Within r2SCAN+rVV10, a (100)-oriented surface of SnTl4S4 (P2/m, No. 10) is found to have a surface formation energy of 0.22 J m⁻².